Computed values

orthorhombic PbAl2S4 in Cccm, orthorhombic by the study of doping limits (r2SCAN, against HSE06's band edges) => n-type doping limit (E_CBM − E_F) 0.81 eV, E_F − E_V at the p-type doping limit 1.08 eV, higher of the two doping limits, each measured into the gap from its band edge 1.08 eV
K2NiF4-type Ba2ZrO4, wavelength: 200 by HSE => HSE06 refractive index at 200 nm 2.66, optical birefringence at a wavelength of 200 nm based on the HSE06 electronic structure 0.231
orthorhombic BaZn2O3 in Immm, orthorhombic by r2SCAN, with faces that a learned potential relaxed and DFT didn't => E_form of a 5 nm particle from MLFF-relaxed slabs not re-relaxed in DFT -1.920 eV atom⁻¹
anti-Ruddlesden-Popper Ba4Bi2O by HSE => magnetic moment 0.0 μ_B/atom
orthorhombic Pr6Zn5 in Immm, orthorhombic by r²SCAN (remark: 4f moments left out) => magnetic moment 0.0 μ_B/atom
rhombohedral MgCdO2 in R-3m, rhombohedral by derived from a search for surface states (r2SCAN) => fraction of the bulk semilocal band gap retained at the surface 95 %
monoclinic ScAl3N4 in Cm, monoclinic by DD-RSH-CAM => calculated DD-RSH-CAM minimum direct gap minus fundamental gap 0.04 eV
rhombohedral NiAl15Sb12As4 in R3m, rhombohedral by r2SCAN+rVV10 => bulk elastic modulus 61 GPa
monoclinic Ag2ZnGeSeS3 in Cm, monoclinic by r2SCAN+rVV10 => calculated energy band gap 0.8 eV
SrLa4Pt4 in Pnma by r²SCAN => crystallographic density D_x 9.89 g cm⁻³, signed distance to the hull of all other phases (positive above) 49 meV/atom, E_coh per atom 5.56 eV atom⁻¹, density of states at the Fermi level 0.74 per eV per atom
Ti4N5 in I4/m, (130) surface by GGA-PBEsol => surface energy σ 1.3 J/m2
hexagonal TaNi6Al in P63/mmc, hexagonal, oxygen interstitial by r²SCAN => binding energy for single-O insertion 0.44 eV, relaxation volume Ω_rel of an interstitial oxygen atom 11.1 Å^3, change in the cell's net magnetic moment due to a single oxygen interstitial 1.75 Bohr magnetons